| Crystal | Method | Remark | Result |
|---|---|---|---|
| the gas-phase dissociation MnMe(CO)3 → MnMe(CO)2 + CO | r2SCAN-D4//ωB97X-D3(BJ) | not checked against measurements; a ground state's spin is unsure | bond cleavage energy at 0 K 1.70 eV |
| dissociative ionization of gaseous WCl5(OH) into WCl4(OH) + Cl⁺ + 2 e⁻ by electron impact | ωB97M-V//ωB97X-D3(BJ) | not checked against measurements | 0 K thermochemical threshold energy 14.87 eV |